First-principles data

Formula & Case & Functional & Remark & E$_{a}$(D) of the defect (q = +1, 100–400 °C) [eV] & Base-10 logarithm of the diffusivity prefactor D$_{0}$ in cm²/s in the +1 charge state, 100–400 °C \\
\hline
interstitial hydrogen in low-density amorphous InGaZnO$_{4}$ (5.24 g/cm³) & 168-atom supercell, sample 4 & HSE06 (relaxed in HSE06) + transition-state theory with r2SCAN prefactors & a learned potential made the glass; the activation energy is too high, to judge by measurements & 1.23 & -2.5 \\